First-principles data

When the reaction O-H* + Nb(OEt)5 → O-Nb(OEt)4* + EtOH (first ligand exchange) on hydroxylated Al2O3(0001) of the α phase, with 15.3 bridging OH groups per nm² (cell area 1.37 nm²) is calculated with r2SCAN+rVV10 (remark: not checked against measurements), the initial-state adsorption energy ΔE_ads (negative if energetically favourable) is -2.02 eV, the reaction energy after byproduct desorption, relative to the separated reactants is -0.40 eV, the E(separated products) − E(separated reactants) at the best site found is -1.24 eV, the reaction energy from isolated reactants to adsorbed products (before desorption) is -1.99 eV and the ΔE_des (gaseous product) is 1.59 eV.